DFT results

crystal	space group	case	functional	energy relative to the unstrained cell [meV/atom]	mean in-plane stress, positive in tension [GPa]
RuCo<sub>2</sub>NiSi<sub>8</sub>	C2/m	+1% biaxial strain in the (010) plane	revPBE	1.897	1.960